Relaxed structures from a DFT study of OH on Sb's site in free-standing monolayer antimonene (buckled honeycomb)

They can include metastable forms and reference structures, such as a clean host or a free molecule. Learned potentials proposed many of the starting structures, and made any amorphous part.

A slab (HOSb71, charge +1, net moment 1 μB), relaxed in HSE06:
73
Lattice="24.4802 0 0 -12.2401 21.2005 0 0 0 18" pbc="T T F"
Sb 14.254 3.534 8.132
Sb 8.13 7.04 8.148
Sb 12.21 7.07 8.115
Sb 16.295 7.081 8.133
Sb -6.134 10.623 8.131
Sb 10.183 10.61 8.13
Sb 14.263 10.625 8.114
Sb -8.153 14.169 8.149
Sb 12.249 14.174 8.147
Sb -7.864 21.03 8.092
Sb -0.05 0.188 8.247
Sb 1.852 3.483 8.247
Sb 6.085 3.48 8.198
Sb 10.173 3.51 8.151
Sb 18.328 3.557 8.188
Sb 20.364 7.083 8.187
Sb -2.021 10.582 8.183
Sb 6.085 10.562 8.233
Sb -4.045 14.121 8.153
Sb 0.04 14.109 8.207
Sb 8.175 14.183 8.233
Sb -6.049 17.641 8.183
Sb -1.997 17.643 8.185
Sb 2.082 17.645 8.208
Sb -10.171 17.725 8.197
Sb -4.022 21.153 8.184
Sb 0.028 21.177 8.155
Sb 4.105 21.193 8.184
Sb 22.355 3.583 8.285
Sb 3.974 6.938 8.282
Sb 0.007 7.064 8.25
Sb 2.062 10.562 8.26
Sb 4.112 14.116 8.255
Sb 6.164 17.667 8.261
Sb 10.258 17.824 8.282
Sb 8.167 21.196 8.251
H 2.263 1.05 9.239
O 1.421 1.536 9.171
Sb 12.214 4.721 9.738
Sb 10.179 8.247 9.736
Sb 14.244 8.266 9.723
Sb 12.228 11.796 9.735
Sb 16.299 11.797 9.736
Sb 6.176 1.131 9.813
Sb 10.251 1.169 9.781
Sb 14.288 1.191 9.763
Sb 18.344 1.213 9.814
Sb 8.14 4.693 9.773
Sb 16.263 4.736 9.761
Sb -2.079 8.241 9.813
Sb 6.1 8.155 9.807
Sb 18.31 8.282 9.76
Sb -4.088 11.765 9.762
Sb -0.005 11.757 9.826
Sb 8.18 11.767 9.79
Sb -6.087 15.272 9.78
Sb -2.021 15.286 9.793
Sb 2.057 15.302 9.839
Sb 14.286 15.339 9.771
Sb 10.268 15.374 9.806
Sb -8.091 18.82 9.812
Sb -4.032 18.817 9.812
Sb 0.032 18.841 9.794
Sb 4.096 18.86 9.828
Sb 22.389 1.234 9.908
Sb 3.999 4.513 9.866
Sb -0.074 4.728 9.908
Sb 20.298 4.771 9.852
Sb 2.015 8.221 9.905
Sb 4.089 11.76 9.875
Sb 6.14 15.313 9.875
Sb 8.169 18.879 9.906
Sb 12.372 19.015 9.865

A slab (HOSb71, charge +1, net moment 1 μB), relaxed in HSE06:
73
Lattice="24.4802 0 0 -12.2401 21.2005 0 0 0 18" pbc="T T F"
Sb 12.092 21.113 7.832
Sb 10.226 3.544 7.903
Sb 14.307 3.533 7.863
Sb 18.392 3.523 7.909
Sb 8.182 7.084 7.902
Sb 12.27 7.084 7.859
Sb 16.359 7.077 7.897
Sb 6.092 10.591 7.937
Sb 10.214 10.624 7.865
Sb 14.308 10.629 7.899
Sb 8.135 14.13 7.886
Sb 12.247 14.166 7.914
Sb 6.08 17.644 7.898
Sb 10.162 17.654 7.893
Sb -0.023 21.181 7.938
Sb 4.065 21.18 7.884
Sb 8.131 21.173 7.89
Sb -2 3.519 8.01
Sb 6.174 3.564 8.012
Sb -4.046 7.049 7.987
Sb 4.051 7.085 8.035
Sb -6.098 10.613 7.97
Sb 4.035 14.108 7.973
Sb -8.159 14.172 7.99
Sb 1.995 17.641 7.973
Sb -10.192 17.707 8.016
Sb -4.081 21.166 8.039
Sb 0.104 6.941 8.145
Sb -2.008 10.565 8.089
Sb 2.007 10.564 8.082
Sb -0.038 14.112 8.082
Sb -4.095 14.18 8.091
Sb -2.089 17.657 8.085
Sb -6.178 17.821 8.15
Sb 4.013 0.171 8.19
Sb 2.155 3.388 8.184
O 2.647 1.53 9.243
Sb 22.425 1.109 9.528
Sb 14.284 1.191 9.496
Sb 18.335 1.16 9.507
Sb 12.285 4.733 9.478
Sb 16.335 4.709 9.492
Sb 10.242 8.272 9.479
Sb 14.301 8.256 9.486
Sb 8.174 11.774 9.497
Sb 12.246 11.79 9.495
Sb 6.113 15.3 9.525
Sb 10.172 15.297 9.51
Sb 4.067 18.845 9.524
Sb 8.126 18.825 9.503
Sb 12.173 18.866 9.531
Sb 10.227 1.224 9.562
Sb 20.396 4.683 9.581
Sb 8.248 4.762 9.555
Sb 6.173 8.245 9.561
Sb 18.366 8.24 9.56
Sb -4.104 11.764 9.647
Sb 4.099 11.767 9.608
Sb 16.32 11.784 9.562
Sb 2.041 15.312 9.625
Sb 14.254 15.321 9.586
Sb 0 18.868 9.609
Sb 6.188 1.244 9.672
Sb 0.035 4.53 9.746
Sb 4.17 4.739 9.667
Sb -2.025 8.158 9.663
Sb 2.08 8.232 9.739
Sb -0.002 11.767 9.715
Sb -2.05 15.315 9.717
Sb -6.187 15.367 9.665
Sb -4.071 18.886 9.744
Sb -8.3 18.965 9.753
H 2.886 1.668 10.168

A slab (HOSb71), relaxed in HSE06:
73
Lattice="24.4802 0 0 -12.2401 21.2005 0 0 0 18" pbc="T T F"
Sb 6.281 3.625 7.249
Sb 8.118 0.028 7.265
Sb 12.214 0.012 7.272
Sb 14.36 3.549 7.335
Sb 10.287 3.581 7.269
Sb 4.081 7.013 7.262
Sb 8.246 7.115 7.264
Sb 12.308 7.103 7.331
Sb 1.999 10.514 7.328
Sb 6.117 10.57 7.262
Sb 10.255 10.659 7.323
Sb -0.057 14.1 7.34
Sb 4.036 14.093 7.299
Sb 1.984 17.648 7.303
Sb -2.133 17.674 7.329
Sb 3.872 0.447 7.358
Sb 2.322 3.128 7.36
Sb -4.034 7.006 7.424
Sb 16.379 7.069 7.395
Sb -2.01 10.513 7.406
Sb -6.108 10.604 7.378
Sb 14.314 10.645 7.388
Sb 8.142 14.13 7.356
Sb -8.187 14.2 7.413
Sb -4.138 14.2 7.402
Sb 6.086 17.648 7.427
Sb 4.067 21.187 7.367
Sb 18.452 3.502 7.483
Sb 0.104 6.77 7.474
Sb 12.261 14.227 7.468
Sb -6.321 17.903 7.465
Sb 10.132 17.702 7.627
Sb 14.158 17.814 7.646
Sb 8.154 21.123 7.632
Sb 22.506 3.354 7.657
Sb 0.107 0.062 8.374
Sb 10.174 1.218 8.858
Sb 14.235 1.178 8.918
Sb 6.122 1.303 8.869
Sb 4.191 4.649 8.869
Sb 12.306 4.731 8.916
Sb 8.284 4.783 8.893
Sb 6.142 8.201 8.851
Sb 10.249 8.292 8.909
Sb 4.068 11.716 8.883
Sb 8.14 11.738 8.905
Sb 2.002 15.288 8.909
Sb -0.059 18.862 8.889
Sb 16.362 4.712 9.005
Sb -1.952 8.115 9.012
Sb 2.102 8.158 8.957
Sb 14.324 8.27 8.974
Sb 18.412 8.254 9.003
Sb 0.015 11.749 8.97
Sb -4.072 11.782 8.974
Sb 12.261 11.813 8.992
Sb 16.354 11.818 8.996
Sb 6.054 15.24 8.954
Sb -2.058 15.337 8.969
Sb -6.189 15.45 9.003
Sb 3.988 18.819 8.96
Sb -4.125 18.939 8.956
Sb 18.271 1.146 9.082
Sb 0.29 4.351 9.099
Sb 20.458 4.715 9.122
Sb 10.131 15.248 9.07
Sb 14.314 15.357 9.108
Sb -8.325 19.272 9.09
Sb 8.014 18.758 9.205
Sb 12.109 18.634 9.447
Sb 22.192 1.165 9.452
O 1.214 0.704 9.906
H 0.82 0.476 10.751

A slab (HOSb71, net moment 2 μB), relaxed in HSE06:
73
Lattice="24.4802 0 0 -12.2401 21.2005 0 0 0 18" pbc="T T F"
Sb 12.238 0 7.677
Sb 16.36 0.012 7.71
Sb 6.09 3.513 7.662
Sb 10.191 3.526 7.664
Sb 14.289 3.54 7.691
Sb 1.972 3.657 7.651
Sb 4.054 7.052 7.707
Sb 8.148 7.065 7.66
Sb 12.244 7.069 7.685
Sb 16.328 7.069 7.743
Sb -2.042 10.594 7.727
Sb 2.036 10.588 7.696
Sb 6.12 10.604 7.67
Sb 10.209 10.605 7.687
Sb 14.285 10.605 7.74
Sb 18.356 10.597 7.75
Sb -4.087 14.138 7.725
Sb 0.003 14.137 7.683
Sb 4.092 14.14 7.673
Sb 8.19 14.165 7.705
Sb -2.054 17.673 7.702
Sb 2.049 17.678 7.676
Sb 6.158 17.69 7.734
Sb -8.135 21.105 7.711
Sb -4.116 21.186 7.722
Sb 18.391 3.55 7.78
Sb -4.077 7.07 7.79
Sb -0.022 7.054 7.777
Sb -8.157 14.134 7.785
Sb 12.267 14.152 7.777
Sb -6.14 17.659 7.781
Sb 20.497 0 7.853
Sb 22.44 3.511 7.911
Sb 14.256 17.676 7.916
Sb 10.251 17.753 7.857
Sb 0.386 0.229 8.62
Sb 6.063 1.186 9.31
Sb 10.199 1.184 9.289
Sb 14.283 1.179 9.288
Sb 4.05 4.666 9.287
Sb 8.137 4.701 9.258
Sb 12.226 4.705 9.28
Sb 16.302 4.707 9.342
Sb 2.045 8.248 9.334
Sb 6.125 8.247 9.282
Sb 10.186 8.236 9.277
Sb 14.263 8.235 9.327
Sb -4.073 11.785 9.336
Sb 0.01 11.79 9.304
Sb 4.086 11.783 9.28
Sb 8.162 11.783 9.282
Sb 12.226 11.764 9.338
Sb -2.027 15.315 9.306
Sb 2.051 15.319 9.277
Sb 6.123 15.308 9.302
Sb -4.075 18.846 9.346
Sb 0.006 18.849 9.287
Sb 4.079 18.85 9.305
Sb 18.376 1.182 9.366
Sb 0.05 4.719 9.425
Sb 20.378 4.747 9.44
Sb -2.045 8.275 9.384
Sb 18.349 8.252 9.37
Sb 16.321 11.764 9.367
Sb -6.1 15.293 9.38
Sb 10.21 15.324 9.365
Sb 14.298 15.27 9.438
Sb 8.143 18.836 9.436
Sb -8.132 18.869 9.437
Sb 22.368 1.232 9.624
Sb 12.251 18.758 9.63
H 2.116 1.023 10.209
O 1.193 0.795 10.349

A slab (HOSb71, charge -1, net moment 1 μB), relaxed in r2SCAN+rVV10:
73
Lattice="24.4254 0 0 -12.2127 21.153 0 0 0 18" pbc="T T F"
Sb -0.015 14.106 7.748
Sb 4.081 14.108 7.739
Sb 2.032 17.649 7.749
Sb 3.977 0.017 7.794
Sb 12.171 0.022 7.83
Sb 16.316 0.022 7.827
Sb -2.03 10.533 7.838
Sb 6.103 10.544 7.819
Sb 10.18 10.55 7.841
Sb -4.09 14.095 7.78
Sb 8.166 14.107 7.765
Sb 12.22 14.092 7.813
Sb 16.279 14.09 7.819
Sb 14.242 17.623 7.799
Sb -6.149 17.652 7.816
Sb -2.079 17.668 7.78
Sb 6.147 17.669 7.772
Sb 10.229 17.672 7.816
Sb 0.148 0.066 7.858
Sb 8.017 0.066 7.916
Sb 20.47 0.064 7.914
Sb 10.15 3.522 7.925
Sb 14.246 3.535 7.884
Sb 18.342 3.524 7.929
Sb 8.123 7.007 7.948
Sb 12.207 7.037 7.909
Sb 16.291 7.037 7.916
Sb 2.031 10.543 7.856
Sb 18.317 10.548 7.856
Sb 14.249 10.552 7.862
Sb 4.02 6.998 8.042
Sb 20.374 7.007 7.962
Sb -1.954 3.549 8.096
Sb 6.015 3.557 8.087
Sb 0.055 6.98 8.056
Sb 2.05 3.232 8.623
Sb 2.036 15.285 9.345
Sb 14.245 1.15 9.446
Sb -4.06 11.762 9.426
Sb -0.009 11.788 9.413
Sb 4.081 11.788 9.402
Sb 8.134 11.772 9.408
Sb 12.206 11.756 9.449
Sb -6.105 15.275 9.417
Sb -2.046 15.294 9.367
Sb 6.116 15.294 9.354
Sb 10.18 15.288 9.405
Sb 14.247 15.282 9.428
Sb -4.111 18.808 9.438
Sb -0.008 18.79 9.392
Sb 4.076 18.79 9.386
Sb 8.176 18.807 9.435
Sb -8.19 18.854 9.412
Sb 12.269 18.866 9.427
Sb 18.338 1.15 9.503
Sb 10.151 1.153 9.507
Sb 12.21 4.683 9.522
Sb 16.28 4.681 9.525
Sb -2.026 8.243 9.546
Sb 10.171 8.235 9.511
Sb 14.246 8.226 9.512
Sb 18.323 8.233 9.524
Sb 6.103 8.257 9.528
Sb 16.286 11.755 9.457
Sb 5.915 1.121 9.564
Sb 22.559 1.119 9.578
Sb 8.155 4.68 9.604
Sb 20.335 4.678 9.612
Sb 2.038 8.299 9.618
Sb -0.054 4.757 9.848
Sb 4.13 4.784 9.841
H 1.997 1.183 9.96
O 2.159 2.092 10.261

A slab (HOSb71, charge -1, net moment 1 μB), relaxed in r2SCAN+rVV10:
73
Lattice="24.4254 0 0 -12.2127 21.153 0 0 0 18" pbc="T T F"
Sb -0.012 14.1 7.33
Sb 4.083 14.103 7.342
Sb 2.035 17.643 7.339
Sb 12.178 0.019 7.401
Sb 16.317 0.017 7.414
Sb 0.127 0.082 7.416
Sb 3.942 0.078 7.389
Sb -2.031 10.532 7.403
Sb 2.035 10.536 7.429
Sb 6.102 10.54 7.41
Sb 10.184 10.562 7.446
Sb 18.307 10.557 7.438
Sb -4.097 14.104 7.364
Sb 8.165 14.108 7.388
Sb 12.219 14.105 7.431
Sb 16.27 14.101 7.419
Sb -10.181 17.641 7.397
Sb -6.163 17.676 7.403
Sb -2.076 17.661 7.357
Sb 6.146 17.661 7.382
Sb 10.228 17.678 7.427
Sb 8.031 0.057 7.477
Sb 20.459 0.055 7.503
Sb 10.164 3.523 7.485
Sb 14.248 3.537 7.464
Sb 18.329 3.521 7.505
Sb 8.131 7.014 7.509
Sb 12.209 7.043 7.498
Sb 16.284 7.042 7.503
Sb 20.361 7.008 7.522
Sb 14.244 10.562 7.468
Sb -1.981 3.539 7.639
Sb 6.044 3.541 7.611
Sb 0.06 6.965 7.598
Sb 4.008 6.975 7.583
Sb 2.03 3.044 8.215
Sb -2.043 15.29 8.947
Sb 2.03 15.28 8.937
Sb 14.242 1.151 9.024
Sb -4.06 11.762 9
Sb -0.009 11.775 8.986
Sb 4.075 11.774 8.993
Sb 8.128 11.761 9.016
Sb -6.109 15.295 9.003
Sb 6.108 15.289 8.971
Sb 10.18 15.296 9.026
Sb 14.25 15.305 9.035
Sb -4.104 18.81 9.014
Sb -0.01 18.792 8.969
Sb 4.07 18.79 8.983
Sb 8.171 18.81 9.043
Sb -8.198 18.903 9
Sb 12.273 18.9 9.017
Sb 5.937 1.132 9.12
Sb 22.553 1.129 9.147
Sb 10.155 1.155 9.068
Sb 18.331 1.153 9.09
Sb 12.209 4.681 9.099
Sb 16.278 4.683 9.109
Sb -2.021 8.226 9.096
Sb 6.089 8.225 9.089
Sb 10.166 8.234 9.097
Sb 14.244 8.228 9.109
Sb 18.324 8.237 9.1
Sb 12.206 11.765 9.063
Sb 16.289 11.765 9.055
Sb 8.157 4.679 9.151
Sb 20.33 4.681 9.174
Sb 2.037 8.275 9.172
Sb 4.125 4.73 9.341
Sb -0.055 4.723 9.365
O 2.053 1.967 9.908
H 2.089 2.558 10.67

A slab (HOSb71, charge -1, net moment 1 μB), relaxed in HSE06:
73
Lattice="24.4802 0 0 -12.2401 21.2005 0 0 0 18" pbc="T T F"
Sb 2.041 17.681 7.247
Sb 12.205 0.018 7.326
Sb 16.357 0.019 7.331
Sb 6.117 10.556 7.341
Sb -4.106 14.128 7.301
Sb -0.012 14.128 7.253
Sb 4.094 14.129 7.251
Sb 8.188 14.131 7.298
Sb -2.085 17.699 7.287
Sb 6.167 17.701 7.291
Sb 0.129 0.062 7.404
Sb 3.952 0.057 7.395
Sb 8.043 0.055 7.437
Sb 20.518 0.057 7.447
Sb 10.182 3.526 7.434
Sb 14.282 3.543 7.394
Sb 18.382 3.527 7.446
Sb 12.238 7.052 7.433
Sb 16.326 7.052 7.439
Sb -2.036 10.553 7.35
Sb 2.039 10.554 7.373
Sb 10.21 10.575 7.373
Sb 14.282 10.579 7.402
Sb 18.353 10.574 7.381
Sb 12.252 14.129 7.365
Sb 16.309 14.128 7.366
Sb -10.2 17.677 7.375
Sb -6.178 17.707 7.361
Sb 10.26 17.71 7.366
Sb 8.146 7.019 7.464
Sb 20.416 7.018 7.478
Sb -1.964 3.543 7.629
Sb 6.044 3.543 7.615
Sb 0.059 6.986 7.579
Sb 4.02 6.989 7.57
Sb 2.041 3.102 8.3
Sb 2.041 15.315 8.835
Sb 14.279 1.146 8.933
Sb -4.068 11.787 8.93
Sb -0.007 11.807 8.909
Sb 4.09 11.806 8.905
Sb 8.149 11.787 8.923
Sb -6.115 15.317 8.937
Sb -2.043 15.322 8.862
Sb 6.125 15.321 8.862
Sb 10.197 15.316 8.938
Sb -4.106 18.844 8.948
Sb -0.002 18.829 8.874
Sb 4.083 18.828 8.877
Sb 10.188 1.149 8.997
Sb 18.371 1.148 9.007
Sb 12.242 4.686 9.022
Sb 16.317 4.686 9.029
Sb 10.195 8.248 9.02
Sb 14.279 8.24 9.029
Sb 18.365 8.249 9.031
Sb -2.031 8.256 9.046
Sb 6.114 8.256 9.034
Sb 12.234 11.781 8.979
Sb 16.326 11.781 8.982
Sb 14.281 15.319 8.975
Sb 8.188 18.843 8.956
Sb -8.204 18.916 8.974
Sb 12.288 18.917 8.978
Sb 5.963 1.117 9.1
Sb 22.597 1.117 9.111
Sb 8.186 4.686 9.105
Sb 20.375 4.687 9.121
Sb 2.042 8.308 9.13
Sb -0.079 4.77 9.367
Sb 4.164 4.774 9.356
O 2.054 2.045 9.99
H 2.064 2.629 10.753

A slab (HOSb71, charge -2), relaxed in r2SCAN+rVV10:
73
Lattice="24.4254 0 0 -12.2127 21.153 0 0 0 18" pbc="T T F"
Sb -7.666 20.957 7.653
Sb 4.061 14.085 7.898
Sb 1.996 10.513 8.003
Sb 6.114 10.526 7.975
Sb -4.09 14.065 8.046
Sb -0.046 14.103 7.957
Sb 8.171 14.118 7.955
Sb 1.985 17.647 7.967
Sb 6.107 17.66 7.954
Sb 10.227 17.733 8.033
Sb 14.196 17.701 7.999
Sb 12.165 0.037 8.144
Sb 16.292 0.04 8.062
Sb 20.386 0.069 8.124
Sb -2.029 10.462 8.065
Sb 10.198 10.555 8.093
Sb -8.136 14.134 8.086
Sb 12.231 14.12 8.056
Sb -6.172 17.679 8.114
Sb -2.131 17.686 8.068
Sb 8.049 0.097 8.241
Sb 0.127 0.219 8.164
Sb 14.222 3.545 8.246
Sb 0.051 6.868 8.246
Sb 4.014 6.97 8.154
Sb 8.158 6.986 8.189
Sb 14.245 10.552 8.176
Sb 18.288 10.564 8.163
Sb -2.043 3.534 8.327
Sb 10.168 3.494 8.272
Sb 18.299 3.537 8.256
Sb 6.047 3.558 8.275
Sb 12.225 7.047 8.252
Sb 16.268 7.045 8.285
Sb 20.326 7.012 8.257
Sb 2.057 3.023 8.7
Sb 4.064 11.747 9.536
Sb 2.034 15.259 9.527
Sb 6.088 15.275 9.52
Sb -0.008 11.764 9.596
Sb 8.107 11.782 9.596
Sb -2.048 15.285 9.613
Sb 10.164 15.33 9.603
Sb 14.242 15.367 9.648
Sb 4.049 18.779 9.58
Sb 8.122 18.802 9.626
Sb -8.223 18.964 9.566
Sb 14.253 1.117 9.743
Sb 6.07 8.23 9.679
Sb 2.037 8.252 9.747
Sb -4.026 11.731 9.679
Sb 12.191 11.797 9.714
Sb 16.27 11.821 9.747
Sb -6.077 15.22 9.715
Sb -4.144 18.831 9.744
Sb -0.024 18.773 9.655
Sb 12.256 18.956 9.658
Sb 5.895 1.13 9.751
Sb 18.3 1.122 9.765
Sb 22.438 1.117 9.808
Sb -1.984 8.171 9.776
Sb 10.15 8.259 9.787
Sb 10.235 1.164 9.894
Sb 4.076 4.745 9.94
Sb 8.125 4.678 9.868
Sb 12.184 4.694 9.877
Sb 16.261 4.681 9.883
Sb 20.317 4.689 9.909
Sb 14.231 8.261 9.868
Sb 18.316 8.265 9.851
Sb -0.003 4.601 9.999
H 2.071 1.122 10.222
O 2.515 1.978 10.347

A slab (HOSb71, charge -2), relaxed in r2SCAN+rVV10:
73
Lattice="24.4254 0 0 -12.2127 21.153 0 0 0 18" pbc="T T F"
Sb 4.131 0.119 7.387
Sb -0.021 0.174 7.431
Sb -2.037 10.501 7.544
Sb 4.087 14.044 7.529
Sb -4.1 14.09 7.547
Sb -0.001 14.053 7.483
Sb -2.06 17.63 7.506
Sb 2.04 17.613 7.487
Sb 6.135 17.619 7.548
Sb -10.188 17.708 7.549
Sb 12.206 0.024 7.574
Sb 16.29 0.021 7.572
Sb 20.346 0.04 7.599
Sb 8.143 0.054 7.601
Sb 0.06 6.868 7.648
Sb 2.048 10.455 7.587
Sb 6.114 10.504 7.644
Sb -8.166 14.142 7.646
Sb 8.177 14.102 7.631
Sb -6.165 17.695 7.562
Sb 10.247 17.721 7.619
Sb 10.207 3.539 7.713
Sb 18.27 3.539 7.678
Sb 22.363 3.55 7.657
Sb 6.1 3.554 7.723
Sb 14.237 3.558 7.717
Sb 20.321 7.02 7.663
Sb 10.196 10.572 7.737
Sb 18.28 10.58 7.658
Sb 12.224 14.135 7.684
Sb 4.008 6.846 7.761
Sb 8.146 7.014 7.765
Sb 12.21 7.062 7.8
Sb 16.258 7.059 7.764
Sb 14.236 10.584 7.755
Sb 2.007 2.427 8.185
Sb -0.001 11.716 9.122
Sb -2.02 15.263 9.101
Sb 2.028 15.253 9.089
Sb -4.075 18.813 9.146
Sb 0.002 18.773 9.111
Sb 4.062 18.78 9.126
Sb -8.187 19.004 9.101
Sb 12.288 19.038 9.142
Sb 6.044 1.132 9.187
Sb 14.248 1.131 9.219
Sb 18.292 1.156 9.239
Sb 22.429 1.164 9.183
Sb -1.98 8.147 9.19
Sb -4.034 11.746 9.174
Sb 4.05 11.718 9.183
Sb -6.086 15.322 9.192
Sb 6.081 15.27 9.167
Sb 14.254 15.403 9.239
Sb 8.139 18.828 9.185
Sb 10.208 1.143 9.256
Sb -0.006 4.549 9.312
Sb 16.278 4.685 9.348
Sb 20.332 4.679 9.287
Sb 1.998 8.155 9.285
Sb 6.035 8.154 9.303
Sb 18.339 8.251 9.306
Sb 8.11 11.761 9.268
Sb 12.208 11.81 9.342
Sb 16.295 11.815 9.299
Sb 10.18 15.351 9.251
Sb 4.098 4.549 9.439
Sb 8.149 4.648 9.355
Sb 12.211 4.678 9.372
Sb 10.152 8.241 9.384
Sb 14.249 8.252 9.398
O 1.916 1.742 10.065
H 2.465 2.318 10.613

A slab (HOSb71, charge -2, net moment 2 μB), relaxed in r2SCAN+rVV10:
73
Lattice="24.4254 0 0 -12.2127 21.153 0 0 0 18" pbc="T T F"
Sb -4.067 14.09 7.744
Sb 0.004 14.136 7.709
Sb 4.091 14.101 7.724
Sb 8.183 14.101 7.748
Sb -6.13 17.643 7.744
Sb -2.039 17.645 7.741
Sb 2.023 17.622 7.71
Sb 6.163 17.659 7.705
Sb 3.974 0.031 7.766
Sb 12.184 0.012 7.804
Sb 16.33 0.02 7.754
Sb 20.487 0.062 7.848
Sb 12.22 7.026 7.846
Sb -2.015 10.524 7.759
Sb 2.051 10.531 7.805
Sb 6.116 10.522 7.823
Sb 10.19 10.539 7.783
Sb 14.264 10.543 7.788
Sb 18.333 10.528 7.826
Sb 12.229 14.115 7.772
Sb 16.29 14.084 7.78
Sb 10.266 17.646 7.779
Sb 14.236 17.602 7.758
Sb 0.179 0.061 7.85
Sb 8.03 0.065 7.865
Sb 10.153 3.522 7.921
Sb 14.267 3.534 7.865
Sb 18.359 3.55 7.912
Sb 8.102 6.984 7.95
Sb 16.339 7.011 7.89
Sb 20.357 6.978 7.94
Sb 0.078 6.966 8.008
Sb -1.943 3.551 8.1
Sb 6.024 3.576 8.112
Sb 4.064 6.973 8.064
Sb 2.069 3.236 8.656
Sb -0.001 11.754 9.347
Sb -2.022 15.291 9.338
Sb 2.041 15.284 9.326
Sb 6.13 15.302 9.317
Sb 4.113 18.802 9.319
Sb -8.156 18.851 9.348
Sb 14.272 1.135 9.4
Sb 18.352 1.11 9.442
Sb 14.236 8.234 9.448
Sb -4.031 11.747 9.371
Sb 12.225 11.725 9.381
Sb 16.291 11.742 9.4
Sb 4.082 11.777 9.375
Sb 8.163 11.76 9.378
Sb -6.09 15.278 9.361
Sb 10.202 15.285 9.384
Sb 14.257 15.276 9.393
Sb -4.114 18.81 9.376
Sb 0.01 18.773 9.362
Sb 8.172 18.814 9.368
Sb 12.285 18.849 9.401
Sb 5.936 1.08 9.535
Sb 10.159 1.136 9.473
Sb 22.561 1.099 9.542
Sb 12.227 4.691 9.486
Sb 16.3 4.679 9.515
Sb 10.217 8.241 9.461
Sb 18.338 8.22 9.511
Sb -1.987 8.257 9.483
Sb 8.17 4.68 9.619
Sb 20.339 4.677 9.613
Sb 6.124 8.246 9.554
Sb 2.018 8.313 9.585
Sb -0.046 4.777 9.838
Sb 4.152 4.784 9.882
H 1.987 1.183 9.981
O 2.132 2.09 10.295

A slab (HOSb71, charge -2), relaxed in HSE06:
73
Lattice="24.4802 0 0 -12.2401 21.2005 0 0 0 18" pbc="T T F"
Sb -7.601 20.966 7.63
Sb 4.092 14.111 7.825
Sb 2.024 10.533 7.949
Sb 6.144 10.539 7.942
Sb -0.028 14.129 7.866
Sb 8.207 14.139 7.901
Sb 2.009 17.682 7.868
Sb 6.148 17.699 7.882
Sb 16.347 0.043 7.98
Sb -2.023 10.486 7.993
Sb -4.087 14.09 7.957
Sb -8.146 14.167 8.027
Sb 12.274 14.153 8.015
Sb -10.236 17.749 7.99
Sb -2.127 17.723 7.986
Sb 10.273 17.764 8.001
Sb 12.213 0.038 8.054
Sb 20.45 0.074 8.088
Sb 10.234 10.576 8.052
Sb 14.288 10.574 8.118
Sb 18.342 10.583 8.089
Sb -6.173 17.725 8.073
Sb 8.087 0.089 8.204
Sb 0.105 0.198 8.153
Sb 10.2 3.503 8.224
Sb 18.361 3.542 8.199
Sb 14.27 3.554 8.173
Sb 0.058 6.901 8.21
Sb 4.042 6.979 8.152
Sb 8.187 7 8.167
Sb 20.389 7.022 8.2
Sb 12.263 7.063 8.2
Sb 16.318 7.059 8.218
Sb -2.022 3.534 8.313
Sb 6.072 3.561 8.282
Sb 2.074 3.089 8.733
Sb 2.052 15.296 9.423
Sb 6.115 15.311 9.437
Sb 0.003 11.795 9.506
Sb 4.086 11.783 9.469
Sb 8.14 11.807 9.54
Sb -2.037 15.311 9.508
Sb 10.195 15.352 9.547
Sb -0.002 18.813 9.544
Sb 4.071 18.82 9.476
Sb -8.209 18.993 9.544
Sb 14.302 1.114 9.646
Sb -4.023 11.76 9.587
Sb -6.066 15.239 9.632
Sb 14.292 15.392 9.599
Sb 8.151 18.841 9.562
Sb 12.283 18.985 9.635
Sb 5.953 1.115 9.729
Sb 18.34 1.12 9.694
Sb -1.987 8.207 9.709
Sb 2.049 8.283 9.702
Sb 6.103 8.253 9.651
Sb 10.194 8.277 9.736
Sb 12.237 11.82 9.653
Sb 16.323 11.843 9.665
Sb -4.124 18.859 9.681
Sb 22.484 1.113 9.787
Sb 10.298 1.158 9.816
Sb 8.174 4.689 9.835
Sb 12.233 4.7 9.803
Sb 16.31 4.69 9.802
Sb 14.282 8.276 9.794
Sb 18.37 8.282 9.769
Sb 20.37 4.702 9.851
Sb 4.113 4.767 9.948
Sb -0.011 4.657 9.98
H 1.974 1.177 10.219
O 2.433 2.016 10.37
